Calculated properties

compound, symmetry, case, method, result
Pb2ZrRuO6, P4mm, pressure: 8 GPa, r2SCAN meta-GGA, theoretical density 9.090 g/cm³; average nearest-neighbor distance 2.091 Å; shortest interatomic distance involving Pb 2.603 Å
hafnium carbide, P6_3mc, -, GLLB-SC, computed electronic band gap 1.85 eV